DFT results

## C8 Si5 W3 in Cm
DFT-r2SCAN results
lattice constant a: 19.81 Å
lattice constant b: 3.184 Å
lattice constant c: 5.883 Å

## As2 B1 K3 in C2/c, (110) facet, 19.0 Å film
DFT-PBEsol results
ionization potential: 2.93 eV

## C2 Ge1 Ti4 Zn1 in P-6m2, nitrogen-for-carbon substitution, 1 in 8
DFT-r2SCAN results
lattice constant a: 3.061 Å
lattice constant c: 13.22 Å
mean distance from the doped site to its 6 nearest neighbours: 2.095 Å
change in volume per atom: -0.663 %

## Mg3RuZn8 intermetallic in P3m1
AM05 results
density of states within about 0.4 eV of the Fermi level: 0.252 states/eV per atom